* anti-CdCl2-type Cs2O, -0.75% (0001) biaxial strain: GGA-PBEsol lattice constant a 4.094 Å, lattice constant c 20.76 Å, density 4.658 g/cm³, mean distance to the nearest neighbour 2.813 Å, shortest distance from Cs to its first shell of neighbours 2.813 Å, longest distance from Cs to its first shell of neighbours 2.813 Å; vs observed: unstrained Cs2O (anti-CdCl2 type, R-3m): a = 4.256, c = 18.99 Å (single crystal, single-crystal X-ray diffraction); unstrained Cs2O (hexagonal, R-3m): density = 4.65 g/cm³ (298 K)